Simulation summary

| Compound | Symmetry | Method | Remark | Result |
|---|---|---|---|---|
| Ir2P | Fm-3m | r²SCAN | not checked against measurements; the lattice has imaginary phonons at 295 K in one or more functionals | squared free-carrier (Drude) plasma energy 63.0 eV² |
| half-Heusler MgNiSb | F-43m | GGA-PBEsol | not checked against measurements | squared free-carrier (Drude) plasma energy 35.1 eV² |
| Au2ScAl | Fm-3m | GGA-PBEsol | not checked against measurements; the lattice has imaginary phonons at 295 K in one or more functionals | squared free-carrier (Drude) plasma energy 37.8 eV² |
| Y2Rh3Ge | R-3m | GGA-PBEsol | not checked against measurements | (ħω_p,a)² 11.9 eV²; squared Drude plasma frequency (ħω_p)² along c 33.3 eV² |